| formula | symmetry | system | functional | remark | integrated spin magnetization in the atom's Voronoi volume [electrons] |
|---|---|---|---|---|---|
| 4H-CSi | - | complex of antisite Si on the C sublattice and C-site N, 4H polytype, charge 0, spin 1/2, on the hexagonal site of C and the quasi-cubic site of C, about Cs symmetry, nucleus: C with 4 Si at 1.87 to 1.91 Å, 3.53 Å from the atom with the most spin, mean of 2 alike | r2SCAN on HSE06 geometries | this charge is never the stable one | 0.004 |
| orthorhombic hafnium oxide (HfO2) | Pca21 | complex of Hf-site Ta and Hf-site Al, charge +1, spin 1/2, about C1 symmetry, nucleus: Hf with 7 O at 2.04 to 2.26 Å, 3.68 Å from the atom with the most spin | r2SCAN on HSE06 geometries | the electron may be partly the host's own | -0.001 |